1. Co4PtNi8(100) slab [No. 12], 11.7-Å-thick slab: GGA-PBEsol work function 4.58 eV
2. USiS [No. 129]: HSE largest spin moment on one atom 1.804 μB